Simulation summary

formula; space group; method; net moment [μB per atom]
TcNi; P4/mmm; DFT (r2SCAN); 0.3